Simulation summary

Task: estimate the binary-encounter-Bethe (BEB) theory on G0W0 levels//ωB97X-D3(BJ) result for gaseous NbF4(OiPr) (name: tetrafluoro(isopropoxo)niobium) (remark: not checked against measurements).
Answer: electron-impact total ionization cross section (TICS) at 200 eV 15.7 Å², electron-impact total ionization cross section (TICS) at 500 eV 9.93 Å² and electron-impact total ionization cross section (TICS) at 1000 eV 6.21 Å²